Computed values

We ran DFT (PBEsol) on Si solute at the fcc Cu Σ7 (321)[-111] STGB (GB solute coverage = 1.05 atoms nm⁻²) (remark: the same calculation in r2SCAN missed its lab check) and found that its most negative segregation energy among the sites, from the most stable site in bulk Cu (negative = attractive) is -0.39 eV.